First-principles data

Crystal & Symmetry & Theory & Remark & Bulk modulus [GPa] \\
\hline
GaMgNiRu & F$\bar{4}$3m, cubic & DFT-PBEsol & - & 161 \\
Ta4Cu3 & P6/mmm & PET-OMAD-S (machine-learned potential) & - & 184 \\
Br$_{5}$Na$_{2}$Tl$_{3}$ & C2/m, monoclinic & PET-OMat-S (machine-learned potential) & - & 15 \\
Hf2Co2In & P4/mbm & PET-OMat-S (machine-learned potential) & - & 135 \\
Pt8Te & I4/mmm & DFT-PBEsol & - & 249 \\
AgCuZn$_{2}$ & I$\bar{4}$m2, tetragonal & DFT-PBEsol & - & 123 \\
Co$_{2}$Ge$_{3}$MoTi$_{3}$ & Amm2, orthorhombic & SevenNet-0 (machine-learned potential) & - & 158 \\
Al$_{3}$N$_{8}$Sc$_{4}$Y & R3m, rhombohedral & DFT-PBEsol & - & 217 \\
Ag$_{3}$RbTe$_{2}$ & C2/m, monoclinic & MACE-MPA-0 (machine-learned potential) & - & 12 \\
Fe$_{6}$MnNiPt$_{2}$ & P4mm, tetragonal & DFT-PBEsol & doubtful & 212 \\
AgBaF$_{6}$ & R$\bar{3}$m, rhombohedral & SevenNet-0 (machine-learned potential) & - & 51 \\
Ba$_{4}$In$_{2}$Se$_{7}$Te & P1, triclinic & PET-OMAD-S (machine-learned potential) & - & 32 \\